Calculated properties

Task: estimate the PBEsol result for an isolated W adatom on Ru(0001) covered with 0.25 ML of N (remark: the added element's arrangement is assumed).
Answer: distance to the nearest N atom (at its lowest site) 1.88 Å, height above the clean surface's outermost atom (at its lowest site) 0.82 Å, Bader charge (at its lowest site) 0.83 e and magnitude of its Hirshfeld spin moment (at its lowest site) 0.00 μB